| crystal | space group | method | result |
|---|---|---|---|
| PrLuO₃ perovskite | - | DFT (r2SCAN) | root-mean-square displacement of Pr along one axis at 298 K 0.076 angstrom; root-mean-square displacement of Lu along one axis at 298 K 0.063 angstrom; root-mean-square displacement of O along one axis at 298 K 0.092 angstrom |
| Ba2CaWN4 | Fddd | DFT (r2SCAN) | root-mean-square displacement of Ba along one axis at 298 K 0.102 angstrom; root-mean-square displacement of Ca along one axis at 298 K 0.093 angstrom; root-mean-square displacement of W along one axis at 298 K 0.071 angstrom; root-mean-square displacement of N along one axis at 298 K 0.123 angstrom |